Simulation summary

- InGa2P3 (I-4m2), +1.5% isotropic strain within the (001) plane: r2SCAN E_strain 3.679 meV atom⁻¹, mean in-plane stress (negative in compression) 1.823 GPa
- ScInAl2N4 (P2/m), biaxially strained by +2% in the (001) plane, cell otherwise fixed: OFR2 E_strain 13.29 meV atom⁻¹, mean in-plane stress (negative in compression) 10.39 GPa
- germanium dioxide (Ima2), -1% uniaxial strain parallel to [100]: PBEsol E_strain 0.272 meV atom⁻¹, uniaxial tensile stress (negative in compression) -0.434 GPa
- zincblende SnGe, +1.5% isotropic strain within the (001) plane: PET-OMat-S (machine-learned potential) E_strain 2.438 meV atom⁻¹, mean in-plane stress (negative in compression) 0.894 GPa
- delafossite LaCuO2, +2% uniaxial strain parallel to [11-20]: MS1 E_strain 2.574 meV atom⁻¹, uniaxial tensile stress (negative in compression) 2.334 GPa
- MgZn2SeTe2 (Imm2), [100]–[010] shear strain: +2.25%: PBEsol E_strain 0.527 meV atom⁻¹, shearing stress 0.272 GPa
- 2H-zinc sulfide, [0001]–[11-20] shear strain: +4.5%: PBEsol E_strain 3.453 meV atom⁻¹, shearing stress 1.276 GPa
- Pb3Sn2Se4Te (R3m), [0001]–[1-100] shear strain: +4.5%: HSE06 (remark: doubtful: the cells may differ in a second way, such as a distortion that only some of them made, so their differences needn't come from the stated change) E_strain 5.249 meV atom⁻¹, shearing stress 1.584 GPa
- hexagonal lanthanum oxide, +1.6% isotropic strain within the (10-10) plane: rVV10 E_strain 2.946 meV atom⁻¹, mean in-plane stress (negative in compression) 1.752 GPa
- rubidium hexachlorozirconate (R-3), biaxially strained by +3.6% in the (11-20) plane, cell otherwise fixed: r²SCAN+D3(BJ)-ATM (remark: doubtful: a control may not isolate what it is meant to, or may not be quite as described) E_strain 7.674 meV atom⁻¹, mean in-plane stress (negative in compression) 1.041 GPa
- In4Al2NSbAs4 (Pm), +1% uniaxial strain parallel to [100]: PBEsol E_strain 0.607 meV atom⁻¹, uniaxial tensile stress (negative in compression) 0.786 GPa
- Si7C (P-4m2), +1% biaxial strain in the (001) plane: MS1 E_strain 2.244 meV atom⁻¹, mean in-plane stress (negative in compression) 2.103 GPa